Calculated properties

| formula | space group | method | isotropic shear modulus μ (Hill approximation) [GPa] | isotropic Young's modulus in the Voigt–Reuss–Hill (VRH) scheme [GPa] | ΔE relative to Imma [meV per atom] | measured |
|---|---|---|---|---|---|---|
| rhombohedral magnesium aluminum oxide (MgAl₂O₄) | R3m | PBEsol | 104.2 | 264.7 | 3.31 | MgAl2O4 (Fd-3m): Young's modulus 238 GPa (ceramic); MgAl2O4 (spinel, Fd-3m): shear modulus 107.2 GPa (single crystal, 298 K, Hill average from single-crystal elastic constants, ultrasonic pulse) |